First-principles data

Q: What does r²SCAN give for ScAuIn (F-43m)?
A: The net magnetic moment μ is 0.00 μ_B/atom.